With DFT-PBEsol, we obtain for KRb2Pb2Cl8 (P-1) an atomic volume of 40.8 Å³/atom. With DFT-PBEsol, we obtain for orthorhombic LaScAs2Te2 (Pmn2_1, no. 31) an atomic volume of 24.5 Å³/atom. With DFT (r2SCAN), we obtain for orthorhombic Sc2Zn (Pnma, no. 62) an atomic volume of 20.5 Å³/atom. With PET-MAD-S 1.6 (machine-learned potential), we obtain for cubic LiTaIrAl (F-43m, no. 216) an atomic volume of 14.4 Å³/atom.